DFT results

formula & symmetry & case & method & remark & result \\
\hline
tetragonal Zr-Rh-Al compound ZrRhAl$_{5}$ & P4/mmm & - & HSE & - & N(E) within ~0.2 eV of E$_{F}$ 0.233 states/eV per atom \\
tetragonal Mn-Rh-In compound MnRh$_{2}$In & P4/mmm & - & WC & - & N(E) within ~0.2 eV of E$_{F}$ 0.708 states/eV per atom; Fermi velocity averaged over the Fermi surface 2.390 10⁵ m/s; spin polarization near E$_{F}$ 69.06 %; maximum atom-resolved spin moment 3.645 Bohr magnetons \\
monoclinic hafnium titanium vanadium selenide HfTiVSe$_{6}$ & Cm & - & r2SCAN+D3(BJ) & - & N(E) within ~0.2 eV of E$_{F}$ 0.387 states/eV per atom; spin polarization near E$_{F}$ 61.83 %; maximum atom-resolved spin moment 1.477 Bohr magnetons \\
tetragonal Ag-Cu-In compound AgCu$_{3}$In$_{3}$ & I4mm & - & optB88-vdW & - & N(E) within ~0.2 eV of E$_{F}$ 0.341 states/eV per atom \\
tetragonal Hf-Nb-Cu compound HfNb$_{2}$Cu & P4/mmm & - & LDA & - & N(E) within ~0.2 eV of E$_{F}$ 0.889 states/eV per atom \\
orthorhombic magnesium aluminum silicide Mg$_{2}$AlSi$_{2}$ & Immm & [010] axis strained uniaxially by -1.6% & r²SCAN & - & N(E) within ~0.2 eV of E$_{F}$ 0.319 states/eV per atom; strain energy per atom 3.116 meV atom⁻¹; uniaxial stress (tension positive) -3.428 GPa \\
monoclinic lanthanum zinc silicide LaZnSi$_{2}$ & P2$_{1}$/m & [100] axis strained uniaxially by +0.75% & r²SCAN & - & N(E) within ~0.2 eV of E$_{F}$ 0.327 states/eV per atom; strain energy per atom 0.220 meV atom⁻¹; uniaxial stress (tension positive) 0.592 GPa \\
orthorhombic Mg-Ru-Cu-Zn compound MgRuCuZn & Pmmm & (001) plane strained biaxially by +3.6% & GGA-PBEsol & - & N(E) within ~0.2 eV of E$_{F}$ 0.536 states/eV per atom; Fermi velocity averaged over the Fermi surface 3.661 10⁵ m/s; strain energy per atom 23.79 meV atom⁻¹; mean in-plane stress (negative in compression) 7.336 GPa \\
PtAs2O2 & R-3m & - & vdW-DF3-opt2 & doubtful & N(E) within ~0.2 eV of E$_{F}$ 0.357 states/eV per atom \\
AuSi4Sb2 & C2/m & -2% biaxial strain in the (001) plane & r2SCAN+SOC & - & N(E) within ~0.2 eV of E$_{F}$ 0.261 states/eV per atom \\
hexagonal Ta-Fe-Bi compound Ta$_{6}$FeBi$_{2}$ & P$\bar{6}$2m & - & GGA-PBEsol & - & N(E) within ~0.2 eV of E$_{F}$ 0.672 states/eV per atom \\
tetragonal Y-Au-Zn compound Y$_{2}$AuZn$_{3}$ & P4mm & - & LDA & - & N(E) within ~0.2 eV of E$_{F}$ 0.730 states/eV per atom \\